Relaxed structures from a DFT study of these cases:
- bulk tetragonal (P4mm) PbZr0.5Ti0.5O3; ordered alloy, stress-free
- bulk bcc Cr; stress-free
- a shorted capacitor of tetragonal (P4mm) PbZr0.5Ti0.5O3 (001) between Cr(001) electrodes; 17 cation planes thick, ending in PbO, ordered alloy, bcc Cr strained to fit the film, abrupt single-domain model

They can include metastable forms, forms that only their symmetry keeps from distorting, and reference structures, such as a clean host or a free molecule. Many lattices were held, and may come from another functional. Learned potentials proposed many of the starting structures, and made any amorphous part.

A periodic stack of film and electrode (28 Cr, 50 O, 18 Pb, 8 Ti and 8 Zr atoms), relaxed in r2SCAN+rVV10 with its third lattice vector free:
112
Lattice="5.6398 0 0 0 5.6398 0 0 0 46.9489" pbc="T T T"
O 1.366 1.454 1.489
O 4.274 1.454 1.489
O 1.366 4.186 1.489
O 4.274 4.186 1.489
Zr 2.82 0 1.843
Ti 0 2.82 1.879
O 0 2.82 3.627
O 2.82 0 3.805
Pb 0 0 4.219
Pb 2.82 2.82 4.219
O 1.362 1.458 5.76
O 4.278 1.458 5.76
O 1.362 4.181 5.76
O 4.278 4.181 5.76
Zr 2.82 0 6.108
Ti 0 2.82 6.156
O 0 2.82 7.904
O 2.82 0 8.083
Pb 0 0 8.494
Pb 2.82 2.82 8.494
O 1.362 1.458 10.037
O 4.278 1.458 10.037
O 1.362 4.181 10.037
O 4.278 4.181 10.037
Zr 2.82 0 10.381
Ti 0 2.82 10.432
O 0 2.82 12.179
O 2.82 0 12.359
Pb 0 0 12.769
Pb 2.82 2.82 12.769
O 1.362 1.458 14.311
O 4.278 1.458 14.311
O 1.362 4.181 14.311
O 4.278 4.181 14.311
Zr 2.82 0 14.654
Ti 0 2.82 14.707
O 0 2.82 16.454
O 2.82 0 16.633
Pb 0 0 17.044
Pb 2.82 2.82 17.044
O 1.362 1.458 18.587
O 4.278 1.458 18.587
O 1.362 4.181 18.587
O 4.278 4.181 18.587
Zr 2.82 0 18.929
Ti 0 2.82 18.983
O 0 2.82 20.73
O 2.82 0 20.907
Pb 0 0 21.317
Pb 2.82 2.82 21.317
O 1.362 1.458 22.858
O 4.278 1.458 22.858
O 1.362 4.181 22.858
O 4.278 4.181 22.858
Zr 2.82 0 23.2
Ti 0 2.82 23.251
O 0 2.82 24.998
O 2.82 0 25.177
Pb 0 0 25.58
Pb 2.82 2.82 25.58
O 1.362 1.458 27.12
O 4.278 1.458 27.12
O 1.362 4.181 27.12
O 4.278 4.181 27.12
Zr 2.82 0 27.467
Ti 0 2.82 27.512
O 0 2.82 29.255
O 2.82 0 29.452
Pb 0 0 29.798
Pb 2.82 2.82 29.798
O 1.357 1.463 31.314
O 4.283 1.463 31.314
O 1.357 4.177 31.314
O 4.283 4.177 31.314
Zr 2.82 0 31.717
Ti 0 2.82 31.772
O 0 2.82 33.649
Pb 0 0 33.743
Pb 2.82 2.82 33.743
O 2.82 0 33.799
Cr 2.82 0 35.706
Cr 0 2.82 35.654
Cr 0 0 36.268
Cr 2.82 2.82 36.268
Cr 1.41 1.41 37.41
Cr 4.23 1.41 37.41
Cr 1.41 4.229 37.41
Cr 4.23 4.229 37.41
Cr 2.82 0 38.84
Cr 0 2.82 38.832
Cr 0 0 38.858
Cr 2.82 2.82 38.858
Cr 1.41 1.41 40.253
Cr 4.23 1.41 40.253
Cr 1.41 4.23 40.253
Cr 4.23 4.23 40.253
Cr 0 0 41.633
Cr 2.82 0 41.644
Cr 0 2.82 41.639
Cr 2.82 2.82 41.633
Cr 1.411 1.409 43.093
Cr 4.229 1.409 43.093
Cr 1.411 4.231 43.093
Cr 4.229 4.231 43.093
Cr 0 0 44.255
Cr 2.82 2.82 44.255
Cr 0 2.82 44.641
Cr 2.82 0 44.67
O 0 2.82 46.331
O 2.82 0 46.401
Pb 0 0 46.922
Pb 2.82 2.82 46.922
